When Bi<sub>2</sub>S<sub>3</sub> [P6<sub>3</sub>mc, hexagonal] (temperature: 300, bands: hse06, carriers: electrons, doping: 19) is calculated with strained cells' levels (r2SCAN, without spin-orbit coupling), the deformation potential constant E<sub>1</sub> for electrons is 4.3 eV.
When Be<sub>2</sub>GeO<sub>4</sub> [I-42d, tetragonal] (temperature: 900, bands: hse06, carriers: electrons, doping: 19) is calculated with strained cells' levels (r2SCAN, without spin-orbit coupling), the deformation potential constant E<sub>1</sub> for electrons is 5.2 eV.
When SnGe<sub>2</sub>O<sub>6</sub> [P-31m, trigonal] (temperature: 300, carriers: electrons, doping: 19) is calculated with r2SCAN, the deformation potential constant E<sub>1</sub> for electrons is 13.00 eV, the electronic dielectric constant supplied to AMSET is 4.1, the zero-frequency dielectric constant ε(0) given to AMSET is 12.2, the effective polar optical phonon energy is 72 meV and the longitudinal elastic modulus (AMSET input) is 403 GPa.
We ran strained cells' levels (r2SCAN, without spin-orbit coupling) on ScNaTe<sub>2</sub> [R-3m, rhombohedral] (temperature: 600, bands: hse06, carriers: electrons, doping: 19) and found that its deformation potential constant E<sub>1</sub> for electrons is 2.0 eV.
We ran strained cells' levels (r2SCAN, without spin-orbit coupling) on TaAg<sub>3</sub>Te<sub>4</sub> [P-43m, cubic] (temperature: 300, bands: hse06, carriers: electrons, doping: 19) and found that its deformation potential constant E<sub>1</sub> for electrons is 2.2 eV.
We ran strained cells' levels (r2SCAN, without spin-orbit coupling) on CaAl2Si2-type Mg<sub>2</sub>BaAs<sub>2</sub> [P-3m1, trigonal] (temperature: 300, bands: hse06, carriers: electrons, doping: 19) and found that its deformation potential constant E<sub>1</sub> for electrons is 2.7 eV.
When spinel Sn3N4 [Fd-3m] is calculated with strained cells' levels (r2SCAN, without spin-orbit coupling), the deformation potential constant E<sub>1</sub> for electrons is 8.4 eV.
We ran strained cells' levels (r2SCAN, without spin-orbit coupling) on spinel Hf<sub>3</sub>N<sub>4</sub> (temperature: 300, bands: hse06, carriers: electrons, doping: 19) and found that its deformation potential constant E<sub>1</sub> for electrons is 4.1 eV.
We ran strained cells' levels (r2SCAN, without spin-orbit coupling) on Y2CBr2 [P-3m1] and found that its deformation potential constant E<sub>1</sub> for electrons is 3.1 eV.
We ran strained cells' levels (r2SCAN, without spin-orbit coupling) on β-Si<sub>3</sub>N<sub>4</sub> [P6<sub>3</sub>/m, hexagonal] (temperature: 300, bands: hse06, carriers: electrons, doping: 19) and found that its deformation potential constant E<sub>1</sub> for electrons is 9.9 eV.